DFT results

an O vacancy near the interface of HfO2/SiO2 on Si(001) (model 2), 3.7 Å into the amorphous HfO2 from interface 3, the second interface of SiO2 with HfO2, at a site bonded to 3 Hf
functional: r2SCAN
remark: one site in one model; a lower structure may be missing; the same calculation in HSE06 missed its lab check
effective Hubbard correlation energy U of the defect at charge +1: -0.02 eV

silicon vacancy near the interface between SiO₂ and Si₀.₇₅Ge₀.₂₅(110) strained to the Si lattice, distance from interface 1 into Si₀.₇₅Ge₀.₂₅ = 8.7 Å, 4 bonds to Si
functional: HISS
remark: one site in one model; a nearby site is lower; a lower state of another sort isn't counted; not converged with the cell's size; the same calculation in HSE06 missed its lab check
effective Hubbard correlation energy U of the defect at charge +1: 0.20 eV
effective Hubbard correlation energy U of the defect at charge 0: 0.70 eV

near-interface V_Si at SiO₂/4H-SiC(112̄0), 0.7 Å into 4H-SiC from interface 1, site bonded to 3 C + 1 O
functional: TASK
remark: one site in one model; the defect moves or rebonds away from this site; includes a wider rearrangement of the stack; its rebonding leaves an atom further out short of a bond; the same calculation in HSE06 missed its lab check
effective Hubbard correlation energy U of the defect at charge 0: 0.03 eV
effective Hubbard correlation energy U of the defect at charge -1: -0.86 eV
effective Hubbard correlation energy U of the defect at charge -2: 0.63 eV

interstitial H near the interface of orthorhombic HfO2(100) on amorphous SiO2, 1.0 Å into the amorphous SiO2 from interface 2, bonded to 1 O at charge +1, bonded to 1 Hf + 1 Si at charge -1
functional: r2SCAN
remark: one site in one model; the H stays a proton, with its electrons on the stack's own atoms; the same calculation in HSE06 missed its lab check
effective Hubbard correlation energy U of the defect at charge 0: -1.98 eV

(O₂)_i in amorphous In–Ga–Zn–O (In:Ga:Zn = 2:1:3), adjacent to a void, where the charge 0 state is a triplet O₂ molecule with one O bound to Zn (2.39 Å) and one bound to no metal
functional: r2SCAN
remark: a learned potential made the glass; not checked against measurements, and a related check on crystals missed; one site in one model; includes a lasting rearrangement of the glass
effective Hubbard correlation energy U of the defect: 0.02 eV

S_O near the interface of monolayer MoS₂ capped with amorphous HfO₂, 0.9 Å from interface 2 in a-HfO₂, coordinated by 3 Hf
functional: TASK
remark: one site in one model; a nearby site is lower; a lower state of another sort isn't counted; includes a wider rearrangement of the stack; the same calculation in HSE06 missed its lab check
effective Hubbard correlation energy U of the defect at charge +1: -1.29 eV

V_Al defect in the interface region of Al₂O₃ on Al₀.₂₅Ga₀.₇₅N(0001), 6.0 Å into the Al₀.₂₅Ga₀.₇₅N from interface 1 (Ga-face (0001) Al₀.₂₅Ga₀.₇₅N against Al₂O₃), site bonded to 4 N
functional: r2SCAN
remark: one site in one model; the defect moves or rebonds away from this site; the same calculation in HSE06 missed its lab check
effective Hubbard correlation energy U of the defect at charge +3: 0.89 eV

interstitial O atom in the vicinity of the a-Al₂O₃/a-InGaZnO₄ interface, within amorphous Al₂O₃, 0.9 Å off interface 2, attached to 2 O in charge state q = +2, to 3 Al in charge state q = -2
functional: r2SCAN
remark: one site in one model; not converged with the cell's size; the same calculation in HSE06 missed its lab check
effective Hubbard correlation energy U of the defect at charge -1: -0.35 eV

interstitial H near the SiO₂/Al₀.₂₅Ga₀.₇₅N interfaces on both polar faces, SiO₂ on N-face Al₀.₂₅Ga₀.₇₅N(0001̄), interface 2, 4.8 Å deep in the Al₀.₂₅Ga₀.₇₅N, 1 N neighbours for q = +1, 3 Al for q = -1
functional: HISS
remark: one site in one model; the same calculation in HSE06 missed its lab check
effective Hubbard correlation energy U of the defect at charge 0: -2.32 eV

interstitial O atom in the vicinity of the a-HfO₂/a-Al₂O₃ interface, d = 5.5 Å from interface 1 into a-Al₂O₃, first shell: 1 Al / 1 O (charge +1), 3 Al (charge -2)
functional: TASK
remark: one site in one model; the same calculation in HSE06 missed its lab check
effective Hubbard correlation energy U of the defect at charge 0: 0.41 eV

Ga on As's site near the interface of Al2O3 on As-terminated GaAs(001), 1.5 Å into the GaAs from interface 2, the lower As-terminated (001) face of GaAs against Al2O3, at a site bonded to 1 Al + 1 As + 2 Ga
functional: r2SCAN
remark: one site in one model; includes a wider rearrangement of the stack; not converged with the cell's size; the same calculation in HSE06 missed its lab check
effective Hubbard correlation energy U of the defect at charge +1: 0.15 eV
effective Hubbard correlation energy U of the defect at charge 0: 0.20 eV

a Ga vacancy near the interface of pseudomorphic Al0.25Ga0.75N on GaN(0001), 1.0 Å into the Al0.25Ga0.75N from interface 2, the N face, (000-1), of GaN against Al0.25Ga0.75N, at a site bonded to 4 N
functional: HISS
remark: one site in one model; the same calculation in HSE06 missed its lab check
effective Hubbard correlation energy U of the defect at charge -1: 0.60 eV
effective Hubbard correlation energy U of the defect at charge -2: 0.41 eV